DFT results

Calculations on CaAl2C2 [P-3m1] with LDA (remark: doubtful: it includes the strain energy of another functional's geometry) yield a formation energy of -0.31 eV/atom.
With HSE06, we obtain for Au2InSi3 [P-4m2] a formation energy of 0.24 eV/atom.
Calculations on RbKS [F-43m] with r2SCAN yield a formation energy of -1.24 eV/atom.
With LDA, we obtain for Hf2CoPdGe2 [P3m1] a formation energy of -0.77 eV/atom.
With PET-OMAD-S (machine-learned potential), we obtain for GaAl2N2P [P2_1] a formation energy of -0.83 eV/atom.
With LDA, we obtain for Sc2SeS [R3m] a formation energy of -1.99 eV/atom.
Calculations on AgCuCdSiSe4 [I-4] with WC (remark: doubtful: it includes the strain energy of another functional's geometry) yield a formation energy of -0.29 eV/atom.
Calculations on AgHg2GaTe4 [I-42m] with PBEsol yield a formation energy of -0.18 eV/atom.
Calculations on CaInAlTe4 [P4/nbm] with MACE-MPA-0 (machine-learned potential) yield a formation energy of -0.76 eV/atom.
Calculations on Ba2SrIn2AsP3 [Cm] with PBEsol yield a formation energy of -0.83 eV/atom.
With LDA, we obtain for Li2BaSrP2 [Imm2] a formation energy of -1.00 eV/atom.
With PBEsol, we obtain for ScGa2AlN4 [P3m1] a formation energy of -1.07 eV/atom.